Computed values

[GGA-PBEsol] OH-terminated amorphous SiO2 (4.1 OH nm⁻²), band of the symmetric Si-C stretch of CH3 bonded to Si (one mode per cell) at the reacting site before the step O-H* + O-SiMe2(NMe2)* → (O)2SiMe2* + HNMe2 (earlier: SiMe2(NMe2)2 binds at O-H and loses NMe2 as HNMe2), cell area 1.5 nm² (remark: such values missed their lab check in r2SCAN+rVV10; one small patch, and a learned potential made the glass; less sure, as it couples to atoms that were held): harmonic wavenumber = 698 cm-1